Simulation summary

r2SCAN meta-GGA predicts that Ni diffusion via vacancies in Zr in P6_3/mmc, #194 (Zr-site substitutional–vacancy pair, vacancy also on the Zr site) has a μ(Ni) at the transition state of 0.0 μB, a V_rel (saddle point) of -19.4 Å3 and a d_min(Ni-Zr) at the TS of 2.53 Å.